DFT results

GaScBi2 in Ama2, on the lattice of GaAlBi2
functional: DFT-PBEsol
remark: doubtful
me*: 0.60 mₑ